{"compound": "AlGeO6Ta", "space_group": "P4_2nm, tetragonal", "method": "r2SCAN+rVV10", "formation energy [eV/atom]": -2.8}
{"compound": "H2S3Sr", "space_group": "P2_1, monoclinic", "method": "r2SCAN+rVV10", "formation energy [eV/atom]": -0.8}
{"compound": "AgCsHfS3", "space_group": "Cmcm, orthorhombic", "method": "HSE06", "formation energy [eV/atom]": -1.3}
{"compound": "Al3InP4", "space_group": "P-43m, cubic", "method": "HSE06", "formation energy [eV/atom]": -0.6}